Simulation summary

Mo3TiC2N2 (P-3m1, #164) by r²SCAN => E_form -0.51 eV per atom
PbCd2Se2S (Cm) by PBEsol => mean atomic volume 29.9 Å³/atom